Q: What does r2SCAN+U give for rhombohedral K2O12UW3 (space group R-3m)?
A: The formation energy is -2.47 eV per atom.

Task: estimate the GW (G0W0@r2SCAN) result for cubic spinel germanium nitride.
Answer: calculated band gap 3.59 eV